Fe3Co2Ni3B4 (#8) by optPBE-vdW (remark: doubtful: it includes the strain energy of another functional's geometry) => formation energy referenced to the Amm2 phases of Co5Ni3B4 and Fe5Ni3B4 -0.460 meV per atom